Calculated properties

Hf2TiNi2 [Immm] | r2SCAN | product of resistivity and electron mean free path along the least favourable axis 20.9 ×10⁻¹⁶ Ω m²
Cu3Si [Pm-3n] | r2SCAN | elastic constant C11 317 GPa | elastic constant C12 87.1 GPa | elastic constant C44 14.0 GPa
Y2CTe [R3m] | r2SCAN | ħω_p 0.48 eV | Fermi velocity v_F (rms) 2.36 ×10⁵ m/s | resistivity–mean free path product (ρλ) 548 ×10⁻¹⁶ Ω m² | minimum plasma energy ħω_p 0.30 eV | largest intraband plasma frequency 0.54 eV | ρ × λ (best axis) 440 ×10⁻¹⁶ Ω m²
LiMn3(HSeO3)6(SeO3)2 [R-3] | r2SCAN+U | onset of opposite-spin states below the top of the valence band 0.71 eV | opposite-spin conduction band edge above the CBM 1.74 eV